Calculated properties

LaTa2Ge2 [I4/mmm], -0.75% biaxial strain in the (100) plane by PET-OMAD-S (machine-learned potential) -> total energy per atom referenced to zero strain 0.401 meV atom⁻¹, ⟨σ∥⟩ (tension positive) -0.409 GPa
triclinic AlAsSSe3 [P1, triclinic], uniaxial strain ∥ [010]: +0.8% by PET-MAD-S 1.6 (machine-learned potential) -> total energy per atom referenced to zero strain 0.103 meV atom⁻¹, uniaxial normal stress (compression negative) 0.159 GPa